1. the transition state of the gas-phase ligand exchange MoO2I2 + Zn(C2H5)2 → MoO2(C2H5)I + Zn(C2H5)I, singlet path: ωB97X-D3(BJ) interatomic distance R(Zn-I) of the incipient bond 3.10 Å, Mayer bond order of the forming Zn-I bond 0.08
2. the transition state of the gas-phase ligand exchange SiH2I2 + Zn(C2H5)2 → SiH2ICH2CH3 + Zn(C2H5)I, singlet path: ωB97X-D3(BJ) interatomic distance R(Zn-I) of the incipient bond 2.82 Å, Mayer bond order of the forming Zn-I bond 0.30